DFT results

Formula; Method; ΔE relative to R3m [meV per atom]
3C-SiC; MEAM (force field); -3.75